Simulation summary

B2GP-PLYP-D3(BJ)//ωB97X-D3(BJ) gives the gas-phase dissociative ionization e⁻ + Te(OMe) → Te⁺ + OCH3 + 2 e⁻ (remark: not checked against measurements) a thermochemical threshold at 0 K of 11.02 eV.
r2SCAN+rVV10 on rescaled r2SCAN geometries gives the bound vacancy–chlorine pair in molybdenum (Im-3m) (remark: not checked against measurements) a log10 of the vacancy-to-host-atom ratio at which half of the chlorine is trapped at 100 °C of -85.8, a log10 of the vacancy-to-host-atom ratio at which half of the chlorine is trapped at 400 °C of -47.9 and a log10 of the vacancy-to-host-atom ratio at which half of the chlorine is trapped at 800 °C of -30.3.
r2SCAN+rVV10 gives the reaction [CH3S]* + Hf(NMe2)4 → NMe2* + [CH3S]Hf(NMe2)3 (Hf(NMe2)4 = tetrakis(dimethylamido)hafnium) at a full inhibitor layer of methanethiol (bound by MeSH → CH3S* + ½ H2; 8.1 per nm²), less one molecule per cell, on bare tungsten(110) (surface cell area 1.48 nm²) (remark: not checked against measurements; an inhibitor lifts off the surface, over an unknown barrier; from a constrained structure, not a true saddle; the reference layer relaxed to a lower form) an energy of the transition state with respect to the separated reactants of 2.63 eV and a barrier height measured from the adsorbed state of 3.45 eV.
rev-vdW-DF2 predicts that a substitutional Si atom in the top layer of Ru(10-10) has a height of the silicon atom over the uppermost atoms of the pristine surface of -0.14 Å, an off-site displacement of Si of 0.14 Å, a nearest Si–Ru separation of 2.54 Å, an atoms-in-molecules (AIM) charge of silicon of 0.30 e and a max. host atom displacement of 0.07 Å.
DFT (LDA) gives cadmium-doped wurtzite ZnO (25% of cation sites) ((0001) film, biaxial strain ε = +3%, one Zn36Cd12O48 quasirandom cell, no domain walls) (remark: not checked against measurements; the gap is narrow, which makes responses unsure) an elastic constant C11 of 191 GPa, an elastic constant C12 of 118 GPa, an elastic constant C13 of 108 GPa, an elastic constant C33 of 142 GPa and an elastic constant C44 of 36 GPa.
scalar-relativistic LDA gives an isolated In⁰–In⁰ atom pair (zero of energy at infinitely separated atoms, lowest electronic state obtained) (remark: not checked against measurements) an interatomic potential energy U(r) at r = 0.8 Å of 665.1 eV, an interatomic potential energy U(r) at r = 0.9 Å of 418.8 eV, an interatomic potential energy U(r) at r = 1 Å of 271.6 eV, an interatomic potential energy U(r) at r = 1.1 Å of 177.7 eV, an interatomic potential energy U(r) at r = 1.2 Å of 114.4 eV and an interatomic potential energy U(r) at r = 1.3 Å of 73.15 eV.
RPBE//rev-vdW-DF2 predicts that SiIN(C(CH3)(NCH3))(CH3)* → Me-amd* + SiI* on the Si-terminated NiSi2(111) surface (Me-amd: N,N'-dimethylacetamidinate) (remark: not checked against measurements) has a reaction energy at infinite separation of the adsorbed species of -0.15 eV.
RPBE//r2SCAN+rVV10 gives initially bare MgO(100), after replacing 0.7 O per nm² by 2 Cl each (1.41 nm² cell) a change in the vacuum level from the unmodified surface, with potentials aligned deep in the slab of 1.06 eV.
DFT-r2SCAN predicts that the 10 non-hydroxyl O atoms (those within 4 Å of the defect) at interstitial H (charge +1; as a hydroxyl; nearest metals Ga at 2.4 Å, Zn at 2.5 Å, Zn at 2.7 Å, Zn at 2.8 Å and Ga at 2.9 Å) in amorphous InGaZnO4 (remark: not checked against measurements; a learned potential made the glass; includes a lasting rearrangement of the glass; without the cell's charged background, about 0.2 eV higher per unit of positive charge) has an average initial-state O 1s core-level binding energy shift relative to the same atoms in the defect-free structure of 0.01 eV.
PBEsol + Boltzmann transport with a constant mean free path predicts that Lu3Cu4Si4 (Immm) (structure optimized with r2SCAN, axes chosen so that c > b > a) (remark: not checked against measurements) has a three-axis-averaged transverse orbital Δρ/ρ(0) at Bℓ = 100 T nm (ℓ the mean free path) of 1.3 %, a three-axis-averaged transverse orbital Δρ/ρ(0) at Bℓ = 1000 T nm (ℓ the mean free path) of 36 %, a three-axis-averaged longitudinal orbital magnetoresistance at Bλ = 100 T·nm of 0.44 % and a three-axis-averaged longitudinal orbital magnetoresistance at Bλ = 1000 T·nm of 6.7 %.
r2SCAN+rVV10 gives Hf0.5Zr0.5O2 in the centrosymmetric orthorhombic Pbcn structure with tantalum substituting for 6.25% of the cations and nitrogen for 3.12% of the anions (fully relaxed, single Hf15Zr15Ta2O62N2 SQS) (remark: not checked against measurements) a shortest cell edge in the pseudocubic setting of 4.944 Å, an intermediate pseudocubic lattice parameter of 5.193 Å and a maximum pseudocubic lattice parameter of 5.687 Å.
rev-vdW-DF2 gives the reaction CH3CHC(O)CHCHCHC* + O* → CH3CHC(O)CCHCHC* + OH* on Ir(111) (remark: this method missed its lab check) a ΔE‡ from the separately adsorbed reactants of 1.22 eV.